We ran r2SCAN on an O atom (bonded to 1 In, 1 Ga and 2 Zn; 3.71 Å from the defect) at interstitial H (charge +1; as a hydroxyl; nearest metals Ga at 2.3 Å, Ga at 2.6 Å, In at 2.8 Å, In at 3.1 Å and In at 3.1 Å) in InGaZnO4 (amorphous, quench rate = 3 K/ps) (remark: such values missed their lab check; a learned potential made the glass) and found that its quadrupole coupling C_Q of ¹⁷O is 4.86 MHz and its field-gradient asymmetry η is 0.53.